Relaxed structures from a DFT study of Si2H6 adsorbed on Si/Ti-terminated Ti5Si3(0001)

They can include metastable forms and reference structures, such as a clean host or a free molecule. Learned potentials proposed many of the starting structures, and made any amorphous part.

A slab (H6Si38Ti54), relaxed in rev-vdW-DF2 with the first 48 atoms held:
98
Lattice="12.894 0 0 -6.447 11.1665 0 0 0 25" pbc="T T F"
Si 6.447 0.807 6
Si 2.525 1.458 6
Si 10.369 1.458 6
Ti 0 1.858 6
Ti 4.838 2.793 6
Ti 8.056 2.793 6
Si 0 4.529 6
Si 3.922 5.18 6
Si 8.972 5.18 6
Ti 6.447 5.58 6
Ti -1.609 6.515 6
Ti 1.609 6.515 6
Si 6.447 8.251 6
Si -2.525 8.902 6
Si 2.525 8.902 6
Ti 0 9.303 6
Ti -4.838 10.237 6
Ti 4.838 10.237 6
Ti 4.298 0 7.276
Ti 8.596 0 7.276
Ti -2.149 3.722 7.276
Ti 2.149 3.722 7.276
Ti -4.298 7.444 7.276
Ti 4.298 7.444 7.276
Ti 1.609 0.929 8.552
Ti 11.285 0.929 8.552
Ti 6.447 1.864 8.552
Si 3.922 2.264 8.552
Si 8.972 2.264 8.552
Si 0 2.915 8.552
Ti 4.838 4.651 8.552
Ti 8.056 4.651 8.552
Ti 0 5.586 8.552
Si -2.525 5.987 8.552
Si 2.525 5.987 8.552
Si 6.447 6.637 8.552
Ti -1.609 8.373 8.552
Ti 1.609 8.373 8.552
Ti 6.447 9.308 8.552
Si -3.922 9.709 8.552
Si 3.922 9.709 8.552
Si 0 10.36 8.552
Ti 4.298 0 9.829
Ti 8.596 0 9.829
Ti -2.149 3.722 9.829
Ti 2.149 3.722 9.829
Ti -4.298 7.444 9.829
Ti 4.298 7.444 9.829
Ti 4.858 2.805 11.031
Ti 8.03 2.814 11.046
Ti 6.452 5.547 11.048
Si 6.449 0.773 11.099
Si 2.562 1.479 11.118
Si 10.333 1.481 11.108
Ti 0.001 1.828 11.087
Si 0.004 4.504 11.081
Si 3.893 5.199 11.1
Ti -1.569 6.539 11.054
Ti 1.585 6.536 11.081
Si 6.449 8.209 11.108
Si -2.546 8.918 11.082
Si 2.556 8.92 11.093
Ti 0.006 9.272 11.083
Ti -4.863 10.254 11.085
Ti 4.868 10.255 11.084
Si 9.006 5.199 11.179
Ti -2.109 3.722 12.534
Ti 2.123 3.749 12.536
Ti 4.287 7.447 12.537
Ti -4.279 7.476 12.534
Ti -2.136 11.132 12.536
Ti 2.144 11.156 12.537
Ti 1.606 0.927 13.478
Ti 11.286 0.934 13.476
Ti 6.439 1.94 13.49
Ti 4.897 4.607 13.49
Ti 0.015 5.573 13.465
Ti -1.613 8.393 13.464
Ti 1.633 8.387 13.476
Ti 6.452 9.309 13.475
Si 3.901 2.253 13.576
Si 8.98 2.273 13.618
Si -2.472 6.017 13.605
Si 6.458 6.64 13.621
Si 0.009 2.876 13.707
Ti 8.054 4.65 13.688
Si 2.507 6.006 13.689
Si -3.951 9.736 13.703
Si 3.956 9.729 13.68
Si 0.008 10.334 13.692
H 6.58 1.924 15.331
H 4.955 4.738 15.331
H 8.934 5.157 15.405
Si 6.063 3.502 15.495
Si 7.957 4.596 16.471
H 5.454 3.15 16.831
H 8.804 3.673 17.284
H 7.584 5.792 17.283

A slab (H6Si38Ti54, net moment 3.1 μB), relaxed in rev-vdW-DF2 with the first 48 atoms held:
98
Lattice="12.894 0 0 -6.447 11.1665 0 0 0 25" pbc="T T F"
Si 6.447 0.807 6
Si 2.525 1.458 6
Si 10.369 1.458 6
Ti 0 1.858 6
Ti 4.838 2.793 6
Ti 8.056 2.793 6
Si 0 4.529 6
Si 3.922 5.18 6
Si 8.972 5.18 6
Ti 6.447 5.58 6
Ti -1.609 6.515 6
Ti 1.609 6.515 6
Si 6.447 8.251 6
Si -2.525 8.902 6
Si 2.525 8.902 6
Ti 0 9.303 6
Ti -4.838 10.237 6
Ti 4.838 10.237 6
Ti 4.298 0 7.276
Ti 8.596 0 7.276
Ti -2.149 3.722 7.276
Ti 2.149 3.722 7.276
Ti -4.298 7.444 7.276
Ti 4.298 7.444 7.276
Ti 1.609 0.929 8.552
Ti 11.285 0.929 8.552
Ti 6.447 1.864 8.552
Si 3.922 2.264 8.552
Si 8.972 2.264 8.552
Si 0 2.915 8.552
Ti 4.838 4.651 8.552
Ti 8.056 4.651 8.552
Ti 0 5.586 8.552
Si -2.525 5.987 8.552
Si 2.525 5.987 8.552
Si 6.447 6.637 8.552
Ti -1.609 8.373 8.552
Ti 1.609 8.373 8.552
Ti 6.447 9.308 8.552
Si -3.922 9.709 8.552
Si 3.922 9.709 8.552
Si 0 10.36 8.552
Ti 4.298 0 9.829
Ti 8.596 0 9.829
Ti -2.149 3.722 9.829
Ti 2.149 3.722 9.829
Ti -4.298 7.444 9.829
Ti 4.298 7.444 9.829
Ti -0.001 1.825 11.03
Ti -4.867 10.254 11.029
Ti 4.866 10.254 11.03
Si 6.447 0.778 11.09
Si 2.552 1.474 11.106
Si 10.34 1.475 11.108
Ti 4.865 2.81 11.085
Ti 8.028 2.81 11.082
Si 0 4.483 11.118
Si 3.895 5.195 11.091
Si 8.997 5.194 11.09
Ti 6.446 5.548 11.084
Ti -1.582 6.531 11.083
Ti 1.582 6.531 11.081
Si 6.447 8.219 11.106
Si -2.566 8.926 11.119
Si 2.565 8.925 11.119
Ti 0 9.271 11.083
Ti 4.311 0.025 12.541
Ti 8.583 0.023 12.541
Ti 2.175 3.72 12.541
Ti 10.719 3.723 12.541
Ti 4.314 7.423 12.541
Ti 8.581 7.421 12.541
Ti 1.559 0.9 13.527
Ti 11.335 0.9 13.527
Ti 6.448 1.844 13.476
Ti 4.82 4.662 13.476
Ti 8.074 4.66 13.476
Ti 0 5.593 13.474
Ti -1.605 8.371 13.475
Ti 1.604 8.37 13.474
Ti 6.447 9.367 13.526
Si 0 2.929 13.606
Si -3.91 9.702 13.602
Si 3.911 9.703 13.605
Si 3.954 2.283 13.703
Si 8.943 2.281 13.701
Si -2.495 6.005 13.684
Si 2.495 6.004 13.68
Si 6.447 6.601 13.704
Si 0 10.325 13.684
Si 0 0 15.404
H 1.437 0.829 15.387
H 11.456 0.83 15.387
H 6.451 9.505 15.386
Si 6.445 11.161 17.758
H 0.025 1.398 18.27
H -5.247 10.431 18.264
H 5.212 10.48 18.26

A slab (H6Si38Ti54, net moment 2.5 μB), relaxed in rev-vdW-DF2 with the first 48 atoms held:
98
Lattice="12.894 0 0 -6.447 11.1665 0 0 0 25" pbc="T T F"
Si 6.447 0.807 6
Si 2.525 1.458 6
Si 10.369 1.458 6
Ti 0 1.858 6
Ti 4.838 2.793 6
Ti 8.056 2.793 6
Si 0 4.529 6
Si 3.922 5.18 6
Si 8.972 5.18 6
Ti 6.447 5.58 6
Ti -1.609 6.515 6
Ti 1.609 6.515 6
Si 6.447 8.251 6
Si -2.525 8.902 6
Si 2.525 8.902 6
Ti 0 9.303 6
Ti -4.838 10.237 6
Ti 4.838 10.237 6
Ti 4.298 0 7.276
Ti 8.596 0 7.276
Ti -2.149 3.722 7.276
Ti 2.149 3.722 7.276
Ti -4.298 7.444 7.276
Ti 4.298 7.444 7.276
Ti 1.609 0.929 8.552
Ti 11.285 0.929 8.552
Ti 6.447 1.864 8.552
Si 3.922 2.264 8.552
Si 8.972 2.264 8.552
Si 0 2.915 8.552
Ti 4.838 4.651 8.552
Ti 8.056 4.651 8.552
Ti 0 5.586 8.552
Si -2.525 5.987 8.552
Si 2.525 5.987 8.552
Si 6.447 6.637 8.552
Ti -1.609 8.373 8.552
Ti 1.609 8.373 8.552
Ti 6.447 9.308 8.552
Si -3.922 9.709 8.552
Si 3.922 9.709 8.552
Si 0 10.36 8.552
Ti 4.298 0 9.829
Ti 8.596 0 9.829
Ti -2.149 3.722 9.829
Ti 2.149 3.722 9.829
Ti -4.298 7.444 9.829
Ti 4.298 7.444 9.829
Ti 4.891 10.268 10.988
Si 6.441 0.782 11.08
Si 2.563 1.48 11.12
Si 10.345 1.481 11.107
Ti 0.012 1.83 11.066
Ti 4.867 2.811 11.074
Ti 8.027 2.813 11.085
Si 0 4.493 11.1
Si 3.896 5.188 11.081
Si 8.999 5.196 11.091
Ti 6.449 5.547 11.087
Ti -1.587 6.529 11.075
Ti 1.584 6.533 11.095
Si 6.456 8.22 11.103
Si -2.556 8.921 11.1
Ti 0.003 9.272 11.097
Ti -4.854 10.262 11.062
Si 2.571 8.929 11.172
Ti 8.55 0.056 12.514
Ti 2.152 3.742 12.548
Ti 10.73 3.726 12.54
Ti 4.326 7.379 12.515
Ti 8.59 7.43 12.538
Ti -2.127 11.162 12.548
Si 3.906 9.7 13.387
Ti 1.583 0.914 13.497
Ti 11.319 0.89 13.527
Ti 6.454 1.848 13.471
Ti 4.827 4.668 13.472
Ti 8.08 4.666 13.477
Ti 0.004 5.596 13.466
Ti -1.6 8.373 13.466
Ti 6.434 9.366 13.518
Ti 1.693 8.423 13.635
Si -3.938 9.712 13.648
Si 3.946 2.279 13.657
Si 8.947 2.291 13.703
Si -0.007 2.898 13.652
Si -2.49 6.008 13.676
Si 2.491 6.016 13.706
Si 6.458 6.605 13.707
Si 0.008 10.316 13.71
H 10.962 0.775 15.362
H 6.195 9.118 15.351
H 2.282 8.857 15.587
Si 5.292 10.492 15.613
Si 3.416 9.313 16.541
H 6.027 10.92 16.856
H 3.832 8.03 17.188
H 2.638 10.119 17.536
